First-principles data

Calculations on the (100) surface of Ta3Co3GaSiAs (C2221) (no spin) with r2SCAN yield a surface energy of 2.87 J/m².
With PBEsol, we obtain for tetragonal Dy₂Ge₂O₇ (remark: 4f moments left out) a total magnetic moment per atom of 0.00 Bohr magnetons per atom.
With PBEsol, we obtain for Sc10Zr5Ru10Ag9Si (I4) a formation energy from the elements of -0.50 eV atom⁻¹.
With r2SCAN, we obtain for Al₂N₃Sn₂Ti₆ (R3̄m) a total magnetic moment per atom of 0.00 Bohr magnetons per atom.